Calculated properties

| Formula | Symmetry | Method | Result |
|---|---|---|---|
| monoclinic Au$_{4}$InSb$_{3}$ | Cm, #8 | GGA-PBEsol | mean distance from Sb to its 6 nearest neighbours 2.884 Å; mean distance from In to its 6 nearest neighbours 2.869 Å |
| monoclinic P$_{3}$SbSc$_{5}$Se | Cm, #8 | r²SCAN | mean distance from Sb to its 6 nearest neighbours 2.822 Å; mean distance from P to its 6 nearest neighbours 2.697 Å |
| monoclinic AsPSbY$_{3}$ | C2/m, #12 | r²SCAN | mean distance from Sb to its 6 nearest neighbours 3.024 Å; mean distance from As to its 6 nearest neighbours 2.958 Å |
| Y6AsBi2Sb3 | C2 | r²SCAN | mean distance from Sb to its 6 nearest neighbours 3.105 Å; mean distance from Bi to its 6 nearest neighbours 3.130 Å |
| monoclinic GeSbTe$_{3}$ | C2/m, #12 | GGA-PBEsol | mean distance from Sb to its 6 nearest neighbours 3.058 Å |